crystal, system, functional, Ge 4s contribution to the orbital occupied by the extra electron at the optimized anion geometry [%], Cl 3p contribution to the orbital occupied by the extra electron at the optimized anion geometry [%], Ge 4p contribution to the orbital occupied by the extra electron at the optimized anion geometry [%], N 2p contribution to the orbital occupied by the extra electron at the optimized anion geometry [%], excess-electron MO fraction outside the free atoms' occupied AO shells (optimized anion) [%], root-mean-square (RMS) radius of the orbital occupied by the extra electron in the geometry-optimized anion [Å]
gaseous GeCl2(NH2)2, name: diaminodichlorogermane, ωB97M-V//ωB97X-D3(BJ), 25, 25, 22, 22, 5, 2.1